First-principles data

Task: estimate the HSE06 result for SrCa2Ga2As4 (C2/m).
Answer: calculated band gap 0.45 eV

Task: estimate the GAM result for cubic SiSr₂ (+1.6% biaxial strain parallel to (001)).
Answer: calculated band gap 0.27 eV

Q: What does HSE06 give for SrAsH (R3m)?
A: The calculated band gap is 1.34 eV.

Q: What does r2SCAN give for alpha-Ta (-1.5% biaxial strain parallel to (111))?
A: The resistivity times mean free path, ρλ (in the basal plane) is 4.305 10⁻¹⁶ Ω m², the resistivity times mean free path, ρλ (along c) is 4.198 10⁻¹⁶ Ω m², the energy relative to the unstrained cell is 7.197 meV/atom and the mean in-plane stress, positive in tension is -4.564 GPa.

Task: estimate the PBEsol+DMFT result for CuAl2-type NiTa₂ (lattice fixed to that of Ta₂Si).
Answer: largest lasting moment of a d shell in the paramagnet 0.055 μB, largest instantaneous moment of a d shell 1.088 μB and mass enhancement of the quasiparticles 1.059

Task: estimate the HSE06+D3(BJ) result for monoclinic MgO₃Sn (P2₁/m).
Answer: lowest optical phonon at the zone centre (negative if imaginary) 88.29 cm⁻¹

Q: What does PBEsol give for orthorhombic ordered In₀.₂₅Al₀.₇₅Sb (Pmm2) (+0.8% [100] uniaxial strain)?
A: The energy relative to the unstrained cell is 0.430 meV/atom and the uniaxial stress, positive in tension is 0.565 GPa.

Q: What does HSE06 give for tetragonal AuO₄P (I-4) (lattice fixed to that of AuAsO₄)?
A: The calculated band gap is 2.95 eV.

Q: What does LAK give for tetragonal BaSe₂Te (P4mm) (+2% biaxial strain parallel to (001))?
A: The volume is 34.3 Å³/atom.

Task: estimate the r2SCAN result for β-O₂Pb (P4₂/mnm).
Answer: lowest optical phonon at the zone centre (negative if imaginary) 45.56 cm⁻¹

Q: What does SOGGA give for orthorhombic C₂MoSi₂Ti₃ (Pmm2)?
A: The calculated band gap is 0.00 eV.

Q: What does optB86b-vdW give for monoclinic ordered Cs₀.₄Na₀.₆H (C2/m)?
A: The calculated band gap is 2.94 eV.

Task: estimate the OFR2 result for orthorhombic GeZr (Cmcm).
Answer: volume 18.5 Å³/atom

Task: estimate the r2SCAN+D3(BJ) result for monoclinic HfSSe₅TiZr (Cm).
Answer: volume 23.9 Å³/atom

Q: What does LDA give for orthorhombic AsGa₂InN₂ (Imm2) (-0.75% biaxial strain parallel to (001))?
A: The volume is 15.6 Å³/atom.

Q: What does r2SCAN give for orthorhombic AlHfNb (Imma) (remark: without LO-TO splitting)?
A: The top optical phonon is 464 cm-1.